| compound | symmetry | functional | remark | result |
|---|---|---|---|---|
| BaAl2Se2S2 | Cccm | a photodiode's simulation (drift-diffusion, with HSE06's gap and AMSET on r2SCAN's bands) | - | photodiode bandwidth 3.16 GHz; bandwidth-efficiency product 3.16 GHz; saturation current density 269.1 A/cm²; quantum efficiency at 213 nm 100 % |
| 1T-ZrSe2 | P-3m1 | a photodiode's simulation (drift-diffusion, with HSE06's gap and AMSET on r2SCAN's bands) | for evenly absorbed light, since the calculation absorbs none | photodiode bandwidth 1.68 GHz; saturation current density 858.5 A/cm² |
| K2PdBi2 | Cmcm | a photodiode's simulation (drift-diffusion, with HSE06's gap and carriers and r2SCAN+rVV10's spectrum) | - | photodiode bandwidth 4.68 GHz; bandwidth-efficiency product 4.68 GHz; saturation current density 321.7 A/cm²; quantum efficiency at 850 nm 100 % |
| Ba2YInTe5 | Cmc21 | a photodiode's simulation (drift-diffusion, with HSE06's gap and AMSET on r2SCAN's bands) | - | photodiode bandwidth 2.50 GHz; bandwidth-efficiency product 2.50 GHz; saturation current density 226.8 A/cm²; quantum efficiency at 670 nm 100 % |